According to r2SCAN meta-GGA, MoRh5Pt6 (space group Immm) has a mean Bader basin volume (Mo) of 11.8 Å³, a mean Bader basin volume (Rh) of 13.7 Å³ and a mean Bader basin volume (Pt) of 15.8 Å³.

At the r2SCAN meta-GGA level, La2Ni2In (space group Pbam) shows a mean Bader basin volume (La) of 22.9 Å³, a mean Bader basin volume (Ni) of 19.2 Å³ and a mean Bader basin volume (In) of 30.3 Å³.